First-principles data

compound; symmetry; method; result
KGaH2; Pnma; r²SCAN; "Ga NQCC (absolute value) 24.7 MHz; highest nuclear quadrupole resonance frequency of gallium 13.0 MHz"
Ho5Ni2Bi; I4/mcm; r²SCAN; "Bi NQCC (absolute value) 17.1 MHz; highest nuclear quadrupole resonance frequency of bismuth 2.85 MHz"
Sr2MgPt; Cmcm; r²SCAN; "Mg NQCC (absolute value) 5.15 MHz; highest nuclear quadrupole resonance frequency of magnesium 1.39 MHz"
Y4MgAuZn2; R-3m; r²SCAN; "Zn NQCC (absolute value) 3.86 MHz; highest nuclear quadrupole resonance frequency of zinc 1.16 MHz"
Nb2CrIr9; P4/mmm; r²SCAN; "Cr NQCC (absolute value) 3.45 MHz; highest nuclear quadrupole resonance frequency of chromium 1.72 MHz"
Cs4AsH; C2/c; r²SCAN+rVV10; "H NQCC (absolute value) 0.0027 MHz; highest nuclear quadrupole resonance frequency of hydrogen 0.0023 MHz"
CsMnGaF6; Imma; r²SCAN+U; "Mn NQCC (absolute value) 27.0 MHz; highest nuclear quadrupole resonance frequency of manganese 7.62 MHz; EFG Vzz (Ga) 4.68 ×10²¹ V/m²; asymmetry parameter of the electric field gradient at Ga 0.03; Ga NQCC (absolute value) 19.4 MHz; highest nuclear quadrupole resonance frequency of gallium 9.68 MHz"
LiZnF4; P21/c; r²SCAN; "Zn NQCC (absolute value) 14.5 MHz; highest nuclear quadrupole resonance frequency of zinc 4.30 MHz"